DFT results

## Ba1 Bi1 K1 (space group P63/mmc, #194)
r2SCAN+rVV10 results
theoretical energy band gap: 0.4 eV